{"compound": "BiNbC2", "space_group": "R3m", "system": "free-standing 2D crystal, layer count 1", "method": "PBE+D3(BJ)", "remark": "doubtful", "electron affinity [eV]": 4.88}
{"compound": "V4Fe4Bi3As", "space_group": "P-43m", "method": "DFT (r2SCAN)", "me* [m_e]": 0.69}
{"compound": "chalcopyrite AgInS2(110) surface", "space_group": "I-42d", "system": "d_slab = 8.2 Å", "method": "DFT (PBEsol)", "VBM depth below vacuum [eV]": 5.84}
{"compound": "ScInO3(11-20) surface", "space_group": "R3c", "system": "d_slab = 10.8 Å", "method": "HSE03", "computed bandgap [eV]": 3.26}
{"compound": "WNbTe4", "system": "sheet", "method": "DFT (PBEsol)", "N(E) within ~0.4 eV of EF [states/eV per atom]": 0.681}
{"compound": "CoNiSi4", "space_group": "R-3m", "system": "Co-site Pt, 1 out of 4", "method": "DFT (r2SCAN)", "N(E) within ~0.4 eV of EF [states/eV per atom]": 0.163}
{"compound": "In5P2Sb3", "space_group": "Imm2", "method": "DFT (r2SCAN)", "volume [Å3/atom]": 31.1}
{"compound": "TiMoN2", "space_group": "P-3m1", "system": "C substituting for N, 1 in 18", "method": "DFT (PBEsol)", "N(E) within ~0.4 eV of EF [states/eV per atom]": 0.386}
{"compound": "WRu3O8", "space_group": "Pmmm", "system": "neutral O vacancy (site 2 of 4), 24 atoms per supercell", "method": "DFT (r2SCAN)", "remark": "doubtful: the cells may differ in a second way, such as a distortion that only some of them made, so their differences needn't come from the stated change", "largest displacement of a host atom [Å]": 0.153}
{"compound": "Ni4GeSi(100) surface", "space_group": "Pmn21", "system": "d_slab = 3.7 Å", "method": "DFT (LDA)", "remark": "doubtful: it includes the strain energy of another functional's geometry", "surface energy σ [J m⁻²]": 2.33}
{"compound": "stumpflite (PtSb)", "system": "neutral Sb self-interstitial, 32 atoms per supercell", "method": "DFT (PBE)", "N(E) within ~0.4 eV of EF [states/eV per atom]": 0.503}
{"compound": "GeSb2SeTe3", "system": "neutral Te vacancy (next to 3 Ge and 3 Sb) in a sheet, 28-atom cell, μi = μi(pure element)", "method": "DFT (PBE)", "formation enthalpy [eV]": 1.40}
{"compound": "GaSe", "system": "neutral Ga vacancy in a sheet, 36-atom cell", "method": "PBEsol+D3", "remark": "doubtful", "workfunction [eV]": 5.59}
{"compound": "2H-CuScO2(11-20) surface", "system": "d_slab = 4.8 Å", "method": "DFT (PBEsol)", "computed bandgap [eV]": 2.02, "observed": "bulk CuScO2 (phase not stated): optical gap 3.3 eV"}
{"compound": "Mg2ZnSiO5", "space_group": "Cmme", "method": "DFT (PBEsol)", "remark": "doubtful: it includes the strain energy of another functional's geometry", "E_f [eV/atom]": -2.45}
{"compound": "sinoite (Si2N2O)", "system": "(010) face, d_slab = 5.5 Å", "method": "DFT (PBEsol)", "⟨dNN⟩ [Å]": 1.636, "film thickness t from the outermost nuclear positions [Å]": 4.239, "shortest interatomic distance [Å]": 1.613}
{"compound": "Ga4Al2As5Sb", "space_group": "Pm", "method": "DFT (PBEsol)", "unit-cell edge length a [Å]": 7.034, "b [Å]": 4.062, "cell length c [Å]": 9.955}
{"compound": "TiTa2Nb2N5(100) surface", "space_group": "C2/m", "system": "d_slab = 10.4 Å", "method": "DFT (PBEsol)", "surface energy σ [J m⁻²]": 1.97}
{"compound": "NbS2", "space_group": "P-3m1", "system": "free-standing 2D crystal, layer count 3", "method": "vdW-DF", "N(E) within ~0.2 eV of EF [states/eV per atom]": 0.690}
{"compound": "2H-WTe2", "space_group": "P63/mmc", "system": "sheet, 2 layers", "method": "rVV10", "VBM depth below vacuum [eV]": 4.79}
{"compound": "ZrSiC2(11-20) surface", "space_group": "P3m1", "system": "d_slab = 6.6 Å", "method": "PBE0@PBE", "computed min. direct gap [eV]": 1.542}
{"compound": "AgBiAsI", "space_group": "R3m", "method": "DFT (PBE)", "remark": "doubtful: the gap is so narrow that the bands may be crossed or inverted", "computed min. direct gap [eV]": 0.739}
{"compound": "MoSeS", "space_group": "Pm", "system": "sheet, 1 layer", "method": "HSE06@PBE", "electron affinity [eV]": 3.55}
{"compound": "BN", "system": "free-standing 2D crystal", "method": "DFT (PBEsol)", "computed bandgap [eV]": 4.63}